DFT results

Compound	System	Method	Remark	Result
near-interface V_O plus H for Al₂O₃ on As-terminated GaAs(001)	1.8 Å into the amorphous Al₂O₃ from interface 1, the upper (001) face of GaAs terminated in arsenic, against Al₂O₃	HSE06 hybrid DFT	one site in one model; its depth differs with its charge; this method missed its lab check	isotropic hyperfine coupling constant A_iso of the 27Al nucleus with the most spin density, charge state 0 391.2 MHz
O vacancy in the near-interface region of amorphous Al₂O₃ on (001)-oriented bixbyite In₂O₃	distance to interface 1 = 3.0 Å, in a-Al₂O₃, Al coordination number 3	HSE06 hybrid DFT	one site in one model; this method missed its lab check	isotropic hyperfine coupling constant A_iso of the 27Al nucleus with the most spin density, charge state +1 320.6 MHz
V_O near the Al₂O₃/InP(001) interface (In-terminated InP)	3.5 Å into the amorphous Al2O3 from interface 1, the upper cation-terminated (001) face of InP against Al2O3, at a site bonded to 3 Al	HSE06 hybrid DFT	one site in one model; this method missed its lab check	isotropic hyperfine coupling constant A_iso of the 27Al nucleus with the most spin density, charge state +1 194.9 MHz